{"formula": "Cl-terminated Si(100)-(2×1) (one Cl per dimer atom)", "case": "etch step (*Si)2CCl2 + HCl(g) → (*Si)CHCl2 + *SiCl (HCl breaking the C-Si back bond; once the site has reacted with 1 Cl2; C in place of the reacting Si atom), cell area 1.18 nm²", "xc": "transition-state theory on HSE06-D3(BJ)//r2SCAN+rVV10 with a ωB97M-V cluster correction", "remark": "r2SCAN+rVV10 missed its lab check on barriers; a lower path may exist; includes the strain of a crowded layer", "log10 of the forward rate per vacant site (s⁻¹) from the gas at a reactant partial pressure of 1 Torr and 25 °C": -35.4, "log10 of the forward rate per vacant site (s⁻¹) from the gas at a reactant partial pressure of 1 Torr and 250 °C": -18.9, "log10 of the forward rate per vacant site (s⁻¹) from the gas at a reactant partial pressure of 1 Torr and 600 °C": -10.0, "log10 of the rate constant in s⁻¹ for reaction from the adsorbed state at 25 °C": -29.7, "log10 of the rate constant in s⁻¹ for reaction from the adsorbed state at 250 °C": -12.5}